Simulation summary

| crystal | symmetry | method | remark | ΔE_f [eV per atom] | observed |
|---|---|---|---|---|---|
| 3R-NbS2 | R3m | MACE-MPA-0 (machine-learned potential) | doubtful: it includes the strain energy of another functional's geometry | -1.02 | NbS2 (phase not stated): formation enthalpy = -356 kJ/mol, or -1.23 eV/atom (298.15 K) |
| Bi₂Sb₂Se₃Te₃ | Pm | PBE+D4 | - | -0.26 | - |